DFT results

With HSE06-D3(BJ)//r2SCAN+rVV10, we obtain for a neutral Te atom on Ge's site in clean Ge(001)-2×1, strained by −3.0% in its plane (1.20 nm² cell) (remark: r2SCAN+rVV10 missed its lab check; may include the trapping of the dopant's carrier) a segregation energy from the ninth atomic layer to the second atomic layer (negative if favourable) of -2.25 eV, a segregation energy from the ninth atomic layer to the third atomic layer (under a dimer row) (negative if favourable) of -1.63 eV, a segregation energy from the ninth atomic layer to the fourth atomic layer (between the dimer rows) (negative if favourable) of -0.96 eV and a segregation energy from the ninth atomic layer to the sixth atomic layer (negative if favourable) of -0.41 eV.